Computed values

- S4Ta2Zn (P-3m1, no. 164), two-dimensional (2D) nanosheet, 2 monolayers: LDA (remark: doubtful) N(E) within ~0.2 eV of E_F 0.124 states/eV per atom
- HfSiV2(110) surface (Fm-3m, no. 225), 8.6 Å thick: PBE (remark: doubtful) N(E) within ~0.2 eV of E_F 1.129 states/eV per atom
- Cd, film with its surfaces parallel to the (001) planes, film thickness ~11 Å: PBE N(E) within ~0.2 eV of E_F 0.441 states/eV per atom
- TiVCN (P4/mmm), (110) surface, 4.1 Å film: r2SCAN N(E) within ~0.2 eV of E_F 0.512 states/eV per atom
- CrB-type ScSi (Cmcm), (100) surface, 7.9 Å film: PBE N(E) within ~0.2 eV of E_F 0.946 states/eV per atom
- L10 FeNi(110) surface, 8.9 Å thick: PBE N(E) within ~0.2 eV of E_F 0.905 states/eV per atom, spin polarization P close to the Fermi level -62.66 %, largest on-site spin moment 2.948 μ_B
- B19 IrMo(100) surface, 13.4 Å thick: WC N(E) within ~0.2 eV of E_F 0.781 states/eV per atom
- MoFe2B4 (Immm), (001) surface, 6.3 Å film: PBEsol N(E) within ~0.2 eV of E_F 0.577 states/eV per atom, spin polarization P close to the Fermi level -27.35 %, largest on-site spin moment 1.566 μ_B
- Nb (Im-3m), (001) surface, 16.5 Å film: r2SCAN N(E) within ~0.2 eV of E_F 1.286 states/eV per atom
- Al4N3P (P3m1, no. 156): PBEsol N(E) within ~0.2 eV of E_F 0.062 states/eV per atom, VRH shear modulus G 72.31 GPa, polycrystalline Young's modulus (Hill) 187.0 GPa, elastic constant C11 250.1 GPa, elastic constant C12 96.84 GPa, elastic constant C13 97.01 GPa
- AuNa2(100) surface (I4/mcm, no. 140), 11.1 Å thick: LDA (remark: doubtful) N(E) within ~0.2 eV of E_F 0.310 states/eV per atom
- PdSn(100) surface (Pnma, no. 62), 12.3 Å thick: rev-vdW-DF2 (remark: doubtful) N(E) within ~0.2 eV of E_F 0.405 states/eV per atom
- V (Im-3m): PBE N(E) within ~0.2 eV of E_F 1.714 states/eV per atom, mean Fermi velocity ⟨v_F⟩ 4.074 10⁵ m/s
- CoFeTe2 (P-4m2, no. 115): rev-vdW-DF2 N(E) within ~0.2 eV of E_F 0.693 states/eV per atom, mean Fermi velocity ⟨v_F⟩ 2.845 10⁵ m/s, VRH shear modulus G 26.32 GPa, polycrystalline Young's modulus (Hill) 64.56 GPa, elastic constant C11 101.0 GPa, elastic constant C12 34.66 GPa
- Al5Ni2(100) surface (C2/m, no. 12), 13.3 Å thick: LDA N(E) within ~0.2 eV of E_F 0.395 states/eV per atom
- SnMoS4 (Pmmn), sheet, 1 layer: PBE+D3(BJ) N(E) within ~0.2 eV of E_F 0.359 states/eV per atom
- AgCuNiSn(110) surface (F-43m, no. 216), 6.6 Å thick: LDA N(E) within ~0.2 eV of E_F 0.517 states/eV per atom
- MoTaW (Fmm2, no. 42): revPBE N(E) within ~0.2 eV of E_F 0.475 states/eV per atom, mean Fermi velocity ⟨v_F⟩ 7.721 10⁵ m/s
- ordered PtGe0.5Si0.5(100) surface (Pmma, no. 51), 7.4 Å thick: rev-vdW-DF2 N(E) within ~0.2 eV of E_F 0.264 states/eV per atom
- D022 Ga3Nb: optB86b-vdW N(E) within ~0.2 eV of E_F 0.153 states/eV per atom
- CrTe, (10-10) film, about 10 Å thick, with Se for the outermost Te: r2SCAN+rVV10 N(E) within ~0.2 eV of E_F 0.329 states/eV per atom, spin polarization P close to the Fermi level 92.68 %, largest on-site spin moment 3.941 μ_B
- C3HfTa2(10-10) surface (P-3m1, no. 164), 11.0 Å thick: PBEsol N(E) within ~0.2 eV of E_F 0.285 states/eV per atom
- HgAg3 (Pm-3m), (111) surface, 9.4 Å film: LDA N(E) within ~0.2 eV of E_F 0.430 states/eV per atom
- B20 NiSi (P213), (001) surface, 11.3 Å film: PBEsol N(E) within ~0.2 eV of E_F 0.362 states/eV per atom
- TiRh (R-3m), (11-20) surface, 5.9 Å film: PBEsol N(E) within ~0.2 eV of E_F 1.038 states/eV per atom
- Si4VW(100) surface (Cmmm, no. 65), 11.2 Å thick: LDA N(E) within ~0.2 eV of E_F 0.671 states/eV per atom
- TiMoN2 (P-6m2), (11-20) surface, 7.1 Å film: PBEsol N(E) within ~0.2 eV of E_F 0.651 states/eV per atom
- C2NbSi (P6_3mc, no. 186): PBEsol N(E) within ~0.2 eV of E_F 0.423 states/eV per atom
- bcc Fe(111) surface, 9.8 Å thick: PBE N(E) within ~0.2 eV of E_F 1.161 states/eV per atom, spin polarization P close to the Fermi level 8.84 %, largest on-site spin moment 2.803 μ_B
- RhRu (R-3m, no. 166): PW91 N(E) within ~0.2 eV of E_F 1.068 states/eV per atom, mean Fermi velocity ⟨v_F⟩ 5.946 10⁵ m/s
- CoFe2Ni(110) surface (P4/mmm, no. 123), 6.8 Å thick: WC N(E) within ~0.2 eV of E_F 1.277 states/eV per atom, spin polarization P close to the Fermi level -24.08 %, largest on-site spin moment 2.705 μ_B
- Ag3Al4 (R3m): PBE N(E) within ~0.2 eV of E_F 0.304 states/eV per atom